First-principles data

crystal; case; theory; remark; quadrupole coupling C_Q of ¹¹⁵In [MHz]; field-gradient asymmetry η
amorphous InGaZnO₄; In atom (bonded to 5 O at 2.07 to 2.25 Å), quenched, defect-free, sample ID 8; r²SCAN; "such values missed their lab check, which had only other elements; a learned potential made the glass"; -215; 0.73